{"compound": "reconstructed bare monoclinic HfO2(001) with O then replaced by 2 F at 11.4 per nm²", "system": "recoil ejection of HfF from the surface, 20.23 eV recoil along the outward surface normal applied to HfF as a unit, bridging ligands included, 2 Hf-O, 4 Hf-F and 1 F-Hf surface bonds, Hf 1.22 Å beneath the topmost atom, 1.06 nm² supercell, T = 0 K, single MD trajectory, fragment taken as the kicked atoms with any ligands carried along, less any that detached", "method": "r2SCAN molecular dynamics", "remark": "may be off, as the trajectory didn't conserve energy well", "E⊥ of the departing fragment at 349.18 fs [eV]": 1.70, "E⊥ of the departing fragment at 391.96 fs [eV]": 1.15}
{"compound": "β-Si3N4(0001) with 6.0 nm⁻² surface Si–H species and 6.0 nm⁻² NH", "system": "recoil ejection of SiH from the surface, 19.9 eV recoil of SiH as a whole along the outward surface normal, 3 Si-N bonds to the surface, Si 1.16 Å below the highest atom, 1.50 nm² cell, 0 K, single trajectory, departing fragment = kicked atoms plus any ligands still attached, minus any atoms that broke away", "method": "r2SCAN molecular dynamics", "remark": "may be off, as the trajectory didn't conserve energy well", "E⊥ of the departing fragment at 225.44 fs [eV]": 0.11, "E⊥ of the departing fragment at 270.78 fs [eV]": 0.23, "E⊥ of the departing fragment at 409.26 fs [eV]": 0.03}